Q: What does r2SCAN+rVV10 give for rhombohedral MgS3Zr in R-3?
A: The shear modulus is 35 GPa and the Young's modulus E is 92 GPa.

Task: estimate the rev-vdW-DF2 result for rhombohedral CTa2Te2 in R-3m.
Answer: magnetization M 0.00 μB per atom

Q: What does r2SCAN give for BiScSiO5 in P21/c?
A: The atomic volume is 13.4 Å³/atom.

Q: What does HSE06 give for monoclinic AgAuNaO4Ta in P2/c?
A: The formation enthalpy is -1.70 eV per atom.

Q: What does HSE06 without dispersion (on r2SCAN+D4's structures) give for monoclinic BiH2O4Sc in Cm (scheme: MBD-FI, parts: layers)?
A: The exfoliation energy (HSE06, no vdW correction) is 38.7 meV Å⁻².

Q: What does r2SCAN give for orthorhombic Al2Cu2Pt5Rh in Amm2?
A: The atomic volume is 13.9 Å³/atom.

Task: estimate the r2SCAN result for Ti3GeN in Cmcm.
Answer: crystal density 5.72 g/cm3, energy relative to the most stable decomposition products -36 meV/atom, cohesive energy (E_coh) 5.80 eV per atom and D(EF) 0.47 per eV per atom

Task: estimate the r2SCAN result for the tetragonal Al3BaIr4Zr(001) surface in P4/mmm.
Answer: work function 1.59 eV

Q: What does r2SCANh give for triclinic MoO48SnSr23W7 in P-1?
A: The atomic volume is 14.6 Å³/atom.

Q: What does r2SCAN+rVV10 give for triclinic Al2CuF8H7N2 in P1?
A: The self-trapping energy EST of a hole is 2.08 eV and the separation between the STH level and the top of the valence band is 3.83 eV.

Q: What does r2SCAN give for orthorhombic Au3IrZr2 in Amm2?
A: The shear modulus is 63 GPa and the Young's modulus E is 168 GPa.

Task: estimate the r2SCAN result for orthorhombic AlLa17Si18Zn17Zr in Pmm2.
Answer: crystal density 5.65 g/cm3, energy relative to the most stable decomposition products 27 meV/atom, cohesive energy (E_coh) 4.13 eV per atom and D(EF) 0.57 per eV per atom

Q: What does r2SCAN+rVV10 give for the (001) surface of MoZn4In7Sn4Sb15Br in P1?
A: The γ_surf is 0.63 J m⁻².

Task: estimate the r2SCAN+rVV10 result for rhombohedral MgMoO4 in R-3.
Answer: bulk elastic modulus 48 GPa

Q: What does r2SCAN+U give for triclinic Fe5Mo4O30Sr10W in P-1?
A: The maximum local moment m_max is 3.93 Bohr magnetons and the saturation magnetization is 0.38 T.

Task: estimate the r2SCAN result for interstitial helium in orthorhombic AlGaN2 in Cmmm.
Answer: binding energy of a single interstitial He atom -1.73 eV, ΔV_rel(He_i) 3.0 Å³ and He-induced change in net cell magnetic moment (one atom added) 0.00 Bohr magnetons

Q: What does r2SCAN give for triclinic AlLa2LuO10Si2 in P-1?
A: The magnetization M is 0.00 μB per atom.

Task: estimate the r2SCAN+rVV10 result for the tetragonal BNO2PtSr3(111) surface in P4/nmm.
Answer: work function 2.29 eV

Q: What does the study of doping limits (r2SCAN, against HSE06's band edges) give for trigonal CaF2KNSr in P3m1?
A: The p-type pinning energy relative to the VBM is 0.89 eV, the n-type doping limit below the conduction band minimum is 0.94 eV and the lower of the two doping limits, each measured into the gap from its band edge is 0.89 eV.

Task: estimate the HSE06 result for Ni2GeAs2TeO12 in P312.
Answer: calculated minimum direct energy gap 4.48 eV, crystal density 5.71 g/cm3 and energy relative to the most stable decomposition products 125 meV/atom

Task: estimate the PBEsol result for orthorhombic Cs2Rh3RuSb4 in C222.
Answer: crystal density 7.13 g/cm3, energy relative to the most stable decomposition products 23 meV/atom and D(EF) 0.25 per eV per atom

Task: estimate the r2SCAN result for the δ-Al3Pd2(0001) surface in P-3m1.
Answer: work function 4.39 eV

Q: What does r2SCAN give for 2H-MoSe2 in P63/mmc?
A: The shear modulus is 25 GPa and the Young's modulus E is 61 GPa.

Task: estimate the r2SCAN result for tetragonal Al7Mn4 in I4/mmm.
Answer: magnetization M 0.00 μB per atom